Computed values

1. slab model of the cubic ZrO₂ (100) surface (Fm-3m, free-standing, 8 cation layers), bare slab, symmetry preserved: one-shot HSE06 on r2SCAN+rVV10 orbitals and geometries (remark: not checked against measurements) ΔE_bulk of the parent phase relative to the m-phase (P21/c) 174.4 meV per cation
2. freestanding HfO₂ membrane with (111) faces and 6 cation layers, derived from the polar oIII polymorph (Pca2_1), bare slab, polar direction along c: PBEsol on r2SCAN+rVV10 geometries (remark: not checked against measurements) ΔE_bulk of the parent phase relative to the m-phase (P21/c) 60.0 meV per cation, vacuum level offset ΔE_vac (positive polar face minus negative polar face) -2.47 eV